Computed values

crystal & space group & system & method & remark & min. optical phonon freq. at Γ (imag. as negative) [cm^-1] \\
\hline
rhombohedral InSb$_4$Al$_2$N$_7$ & R3m & - & PET-OMAD-S (machine-learned potential) & - & -34.79 \\
hexagonal La$_3$Pt$_2$CuIn$_3$ & P$\bar{6}$2m & - & SevenNet-l3i5 (machine-learned potential) & - & 59.03 \\
tetragonal TiIrRhIn & I$\bar{4}$m2 & - & GGA-PBEsol & - & 138.9 \\
Co2NiCuAl4 & Pmm2 & - & r²SCAN & - & 72.15 \\
rhombohedral MnAl$_2$GeO$_6$ & R3 & - & rigid-ion Morse (force field) & - & 184.2 \\
rhombohedral SrCaNI & R3m & - & PET-OMat-S (machine-learned potential) & - & 65.31 \\
Li4Sn2S5O & Cm & - & SevenNet-0 (machine-learned potential) & - & 56.18 \\
ScMnGe & Pnma & - & SevenNet-l3i5 (machine-learned potential) & not the ground state & 70.20 \\
rhombohedral Nb$_4$W$_2$CoPt & R$\bar{3}$m & - & MACE-MPA-0 (machine-learned potential) & - & 97.31 \\
trigonal Nb$_{10}$Si$_7$ & P$\bar{3}$1m & - & GGA-PBEsol & - & 127.4 \\
tetragonal TiRh$_4$Zn$_2$Ge & P4/mmm & - & PET-MAD-S 1.6 (machine-learned potential) & - & 112.7 \\
Np & P4/nmm & +2.4% biaxial strain in the (001) plane & SOGGA11 & - & 58.16 \\
rhombohedral carbon dioxide (CO$_2$) & R$\bar{3}$c & external pressure of 1 GPa & r2SCAN+D3(BJ) & - & 38.24 \\
RuNiAl & P3m1 & - & GGA-PBEsol & - & 73.70 \\
Sc2Ni2S7 & Fd-3m & - & PET-OMAD-S (machine-learned potential) & - & 75.68 \\
tetragonal RuNi$_3$Al$_4$ & P4/mmm & - & MACE-MPA-0 (machine-learned potential) & - & 129.1 \\
triclinic C$_{12}$H$_{10}$N$_2$Te$_2$ & P1 & external pressure of 1.5 GPa & r2SCAN+D3(BJ) & - & 48.18 \\
tetragonal BaCu$_2$P$_2$ & I4/mmm & - & PET-OMat-S (machine-learned potential) & - & 66.56 \\
tetragonal W$_3$NP & I4/mcm & - & MACE-MPA-0 (machine-learned potential) & - & -51.30 \\
C10H2F4O2S & P-1 & - & r2SCAN+D3(BJ) & - & 45.18 \\
CaPtGe2 & R-3m & - & MACE-MPA-0 (machine-learned potential) & - & 82.85 \\
tetragonal calcium zirconate (CaZrO$_3$) & I4/mcm & - & MACE-MPA-0 (machine-learned potential) & - & -169.6 \\
rhombohedral Sc$_3$InAlN$_5$ & R3m & - & PET-MAD-S 1.6 (machine-learned potential) & - & 108.6 \\
hexagonal ScFe$_3$B$_2$ & P6/mmm & - & GGA-PBEsol & - & 135.7 \\